Simulation summary

Compound  Symmetry  System  Theory  Remark  Result
TiHf2SiC4  P3m1  tantalum replacing titanium (Ta_Ti), substitution level 1/4  DFT-PBEsol  doubtful  net spin magnetic moment per cell 0.241 μB; largest local magnetic moment (spin contribution) 0.008 μB
IrSr4O6  R-3c  tin replacing iridium (Sn_Ir), substitution level 1/4  DFT-r2SCAN  -  net spin magnetic moment per cell 3 μB; largest local magnetic moment (spin contribution) 0.590 μB
corundum-type indium sulfide  -  ruthenium replacing indium (Ru_In), substitution level 1/12  PBEsol+SOC  -  net spin magnetic moment per cell 0.981 μB; largest local magnetic moment (spin contribution) 0.604 μB; largest orbital moment magnitude on any atom 0.043 μB
Rb2Co2NiS4  Fmmm  neutral Co vacancy, 36-atom cell  r²SCAN+rVV10  -  net spin magnetic moment per cell 9 μB; largest local magnetic moment (spin contribution) 1.394 μB
sphalerite (zinc sulfide)  -  niobium replacing zinc (Nb_Zn), substitution level 1/16  DFT-PBEsol  -  net spin magnetic moment per cell 1.074 μB; largest local magnetic moment (spin contribution) 0.533 μB
MgNa2H4Se2O10  P-1  cadmium replacing sodium (Cd_Na), substitution level 1/4  DFT (LDA)  -  net spin magnetic moment per cell 1 μB; largest local magnetic moment (spin contribution) 0.387 μB
VPtSe4  -  P substituting for Se (site 3 of 4) in a sheet, 3.12% P  DFT-r2SCAN  -  net spin magnetic moment per cell 7 μB; largest local magnetic moment (spin contribution) 1.292 μB
KBr3  R-3m  neutral Br vacancy (4-fold site), 32-atom cell  vdW-DF-cx  -  net spin magnetic moment per cell 1.005 μB; largest local magnetic moment (spin contribution) 0.338 μB